Computed values

Crystal; Space group; Case; Functional; Remark; Result
Y8AuGe5; I-4; neutral Y vacancy (next to 3 Ge), 28-atom cell, from the pure elements; MACE-MPA-0 (machine-learned potential); -; formation energy 2.5 eV
Cu5Al4; #139; (110) facet, 22.2-Å-thick slab; DFT (r2SCAN); -; work function 4.5 eV
HfWO4; #65; -; DFT (r2SCAN); -; formation energy -2.7 eV/atom
MgNi2P2; #139; Fe replacing Ni, site fraction 1/10; DFT (r2SCAN); -; "lattice constant a 3.814 Å; lattice constant c 8.980 Å; mean distance from the doped site to its 4 nearest neighbours 2.189 Å; change in volume per atom -0.336 %"
SrSnS2; #11; (110) facet, 8.8-Å-thick slab; optB86b-vdW; -; electron affinity 3.0 eV
titanium(II) sulfide (TiS); #194; Mg replacing Ti, site fraction 1/18; mBEEF; -; density of states within about 0.4 eV of the Fermi level 0.643 states/eV per atom
SnGePb3Si3; #8; -; DFT-PBEsol; -; density of states within about 0.4 eV of the Fermi level 0.180 states/eV per atom
Ca4GeP; #123; Cd replacing Ca, site fraction 1/16; hybrid DFT (HSE06); doubtful: it includes the strain energy of another functional's geometry; substitution energy 1.1 eV
RhSn2; I4/mcm; Li substituting for Sn, 1 in 16; SG4; -; density of states within about 0.4 eV of the Fermi level 0.427 states/eV per atom
Te2As2S; P-1; sheet, 2 layers; r2SCAN+D3(BJ); -; electron affinity 5.0 eV
CaMg2Au2; #139; Cd replacing Mg, site fraction 1/10; r2SCAN-L; doubtful: it includes the strain energy of another functional's geometry; substitution energy 0.3 eV
BaAgZn2; R-3m; -; DFT-PBEsol; -; elastic Debye temperature 174.2 K
NbNiAl2; #119; (100) facet, 5.7-Å-thick slab; DFT-PBEsol; -; work function 4.3 eV
Y2AuCuSi2; #187; -; PET-MAD-S 1.6 (machine-learned potential); -; lowest optical phonon at the zone centre (negative if imaginary) 61.56 cm⁻¹
Ti2Ge; #140; (101) facet, 3.9-Å-thick slab; DFT-PBEsol; -; work function 4.0 eV
LaCo3CuC; #191; P replacing C, site fraction 1/6; optB88-vdW; doubtful: it includes the strain energy of another functional's geometry; substitution energy -0.9 eV
Pd2Cu7; P-31m; -; BEEF-vdW; -; calculated band gap 0.0 eV
Zr2Ti2VN5; #166; Sn replacing Zr, site fraction 1/8; DFT (r2SCAN); doubtful: the cells may differ in a second way, such as a distortion that only some of them made, so their differences needn't come from the stated change; change in volume per atom 0.657 %
Sc5ZrIn4; P4/mmm; (110) surface, 4.6 Å film; DFT (r2SCAN); -; calculated band gap 0.0 eV
Hf2Pt9Sb; #123; Zr replacing Hf, site fraction 1/4; DFT (r2SCAN); -; density of states within about 0.4 eV of the Fermi level 0.373 states/eV per atom
Sr3Ga2Al2; C2/m; Zn substituting for Al, 1 in 8; hybrid DFT (HSE06); -; substitution energy 0.3 eV
Ge7Si5C2; #160; P replacing Ge (site 7 of 7), 4.76% P doping; DFT (r2SCAN); -; "lattice constant a 3.739 Å; lattice constant c 64.35 Å; mean distance from the doped site to its nearest neighbour 1.855 Å; change in volume per atom -0.537 %"
SrAg2SnS2Se2; #5; -; DFT-PBEsol; -; volume 24 Å³/atom
Sr3InAlSi2; #44; (010) facet, 9.5-Å-thick slab; DFT (LDA); -; work function 2.2 eV
Hf2Ta2CN3; #164; (11-20) facet, 7.7-Å-thick slab; AM05; doubtful: it includes the strain energy of another functional's geometry; surface energy 3.2 J/m2
Ca3Mg7Ag4; #12; -; HISS; -; density of states within about 0.4 eV of the Fermi level 0.436 states/eV per atom
In8Se; #139; -; DFT-PBEsol; -; volume 25 Å³/atom
TiTaB3; #63; (001) facet, 10.7-Å-thick slab; DFT (r2SCAN); -; surface energy 3.8 J/m2
U2W; #139; (100) facet, 5.1-Å-thick slab; DFT-PBEsol; -; work function 3.3 eV
SnGe7Se8; #8; -; rev-vdW-DF2; -; volume 24 Å³/atom
Ag5Al2; #139; (110) facet, 10.8-Å-thick slab; DFT-PBEsol; -; surface energy 1.1 J/m2
TaW2Mo5; #139; neutral Mo-on-W antisite, periodic cell with 32 atoms; hybrid DFT (HSE06); -; density of states within about 0.4 eV of the Fermi level 0.386 states/eV per atom